Calculated properties

theta-Al2O3 [C2/m], Mg on Al's site, charge +1, spin 1, on the Al site with 6 O at a mean 1.93 Å, about Cs symmetry, nucleus: O with 2 Al at 1.83 to 1.97 Å and 1 Mg at 2.11 Å, with the most spin, mean of 2 alike
functional: r2SCAN on HSE06 geometries
remark: in a test radical the isotropic part was over 25% off the all-electron value
¹⁷O isotropic hyperfine coupling constant: -38.1 MHz
axial component of the ¹⁷O hyperfine tensor, (A∥ − A_iso)/2: -47.6 MHz

m-hafnium oxide, La(Hf)-Cu(i) associate, charge -1, spin 1/2, about C1 symmetry, nucleus: O with 4 Hf at 2.10 to 2.26 Å, 2.88 Å from the atom with the most spin
functional: r2SCAN on HSE06 geometries
remark: this charge is never the stable one; in a test radical the isotropic part was over 25% off the all-electron value
¹⁷O isotropic hyperfine coupling constant: -19.6 MHz
axial component of the ¹⁷O hyperfine tensor, (A∥ − A_iso)/2: -7.57 MHz

cubic yttrium oxide [#206], Ca(Y)-Ge(Y) associate, charge +1, spin 1/2, on the Y site with 6 O at a mean 2.28 Å and the Y site with 6 O at a mean 2.28 Å, about C1 symmetry, nucleus: O with 2 Y at 2.23 to 2.29 Å and 1 Ca at 2.38 Å, with the most spin
functional: DD-PBE0 on HSE06 geometries
¹⁷O isotropic hyperfine coupling constant: -42.0 MHz
axial component of the ¹⁷O hyperfine tensor, (A∥ − A_iso)/2: -127 MHz
¹⁷O quadrupolar coupling constant C_Q: -15.7 MHz
site spin magnetisation (Voronoi-cell integration): 0.872 electrons

monoclinic zirconia, N(O)-Sc(Zr) associate, charge +1, spin 1/2, on the O site with 3 Zr at a mean 2.09 Å, about C1 symmetry, nucleus: O with 3 Zr at 2.06 to 2.13 Å, 2.75 Å from the atom with the most spin
functional: HSE06
¹⁷O isotropic hyperfine coupling constant: -8.32 MHz
axial component of the ¹⁷O hyperfine tensor, (A∥ − A_iso)/2: -4.32 MHz
¹⁷O quadrupolar coupling constant C_Q: -0.87 MHz
η_EFG: 0.28
site spin magnetisation (Voronoi-cell integration): 0.025 electrons
PAW-sphere s spin population of the atom: 0.001 electrons

rutile GeO2 [P42/mnm], Ru on Ge's site, charge 0, spin 1, about D2h symmetry, nucleus: O with 2 Ge at 1.86 to 1.90 Å and 1 Ru at 1.95 Å, 1.95 Å from the atom with the most spin, mean of 4 alike
functional: HSE06
¹⁷O isotropic hyperfine coupling constant: -3.28 MHz
axial component of the ¹⁷O hyperfine tensor, (A∥ − A_iso)/2: -7.21 MHz
¹⁷O quadrupolar coupling constant C_Q: 6.54 MHz
η_EFG: 0.27
site spin magnetisation (Voronoi-cell integration): 0.075 electrons
PAW-sphere s spin population of the atom: 0.001 electrons

ZrSiO4 [I41/amd], P on Si's site, charge 0, spin 1/2, about Cs symmetry, nucleus: O with 1 P at 1.52 Å and 2 Zr at 2.28 to 2.31 Å, 2.28 Å from the atom with the most spin
functional: r2SCAN on HSE06 geometries
remark: this charge is never the stable one; in a test radical the isotropic part was over 25% off the all-electron value
¹⁷O isotropic hyperfine coupling constant: 3.06 MHz
axial component of the ¹⁷O hyperfine tensor, (A∥ − A_iso)/2: -0.12 MHz

HZO [#7], Ga(Hf)-W(Hf) associate, polar orthorhombic phase, Hf and Zr in alternate (001) planes, charge 0, spin 1/2, about C1 symmetry, nucleus: O with 1 W at 2.04 Å, 2 Zr at 2.15 to 2.33 Å and 1 Hf at 2.31 Å, 2.04 Å from the atom with the most spin
functional: HSE06
¹⁷O isotropic hyperfine coupling constant: 0.38 MHz
axial component of the ¹⁷O hyperfine tensor, (A∥ − A_iso)/2: -5.11 MHz
¹⁷O quadrupolar coupling constant C_Q: -2.19 MHz
η_EFG: 0.63
site spin magnetisation (Voronoi-cell integration): 0.041 electrons
integrated p spin density inside the atomic PAW sphere: 0.012 electrons

beta-Ga2O3 [C2/m], Sb on Ga's site, charge +1, spin 1/2, on the Ga site with 6 O at a mean 2.00 Å, about Cs symmetry, nucleus: O with 2 Ga at 1.85 Å and 1 Sb at 2.07 Å, 2.07 Å from the atom with the most spin
functional: PBEsol on HSE06 geometries
remark: this charge is never the stable one
¹⁷O isotropic hyperfine coupling constant: -130 MHz
axial component of the ¹⁷O hyperfine tensor, (A∥ − A_iso)/2: -11.1 MHz
¹⁷O quadrupolar coupling constant C_Q: 6.84 MHz
site spin magnetisation (Voronoi-cell integration): 0.083 electrons

zircon-type hafnium silicate, Si(Hf)-Si(Hf) associate, charge +2, spin 1, about C1 symmetry, nucleus: O with 1 Si at 1.59 Å and 1 Hf at 2.08 Å, 3.07 Å from the atom with the most spin
functional: HSE06
¹⁷O isotropic hyperfine coupling constant: -11.8 MHz
axial component of the ¹⁷O hyperfine tensor, (A∥ − A_iso)/2: -2.06 MHz
¹⁷O quadrupolar coupling constant C_Q: -3.26 MHz
η_EFG: 0.12
site spin magnetisation (Voronoi-cell integration): 0.029 electrons
PAW-sphere s spin population of the atom: 0.003 electrons

rutile tin dioxide [#136], Mn(Sn), charge -1, spin 2, about C2h symmetry, nucleus: O with 1 Mn at 1.95 Å and 2 Sn at 2.07 to 2.08 Å, 1.95 Å from the atom with the most spin, mean of 2 alike
functional: DD-PBE0 on HSE06 geometries
¹⁷O isotropic hyperfine coupling constant: 2.20 MHz
axial component of the ¹⁷O hyperfine tensor, (A∥ − A_iso)/2: 1.89 MHz
¹⁷O quadrupolar coupling constant C_Q: 6.71 MHz
site spin magnetisation (Voronoi-cell integration): -0.008 electrons

alpha-quartz SiO2 [P3221], Zr on Si's site next to interstitial Cu, charge +2, spin 1/2, about C1 symmetry, nucleus: O with 2 Si at 1.68 Å and 1 Cu at 1.92 Å, 1.92 Å from the atom with the most spin
functional: PBEsol on HSE06 geometries
¹⁷O isotropic hyperfine coupling constant: -26.0 MHz
axial component of the ¹⁷O hyperfine tensor, (A∥ − A_iso)/2: -11.2 MHz
¹⁷O quadrupolar coupling constant C_Q: 5.36 MHz
site spin magnetisation (Voronoi-cell integration): 0.063 electrons

magnesium oxide, Sc(Mg)-Sc(Mg) associate, charge +1, spin 1/2, about D2h symmetry, nucleus: O with 6 Mg at 2.09 to 2.10 Å, 4.71 Å from the atom with the most spin, mean of 2 alike
functional: HSE06
¹⁷O isotropic hyperfine coupling constant: -2.04 MHz
axial component of the ¹⁷O hyperfine tensor, (A∥ − A_iso)/2: -0.26 MHz
¹⁷O quadrupolar coupling constant C_Q: 0.30 MHz
η_EFG: 0.12
site spin magnetisation (Voronoi-cell integration): 0.002 electrons
integrated p spin density inside the atomic PAW sphere: 0.001 electrons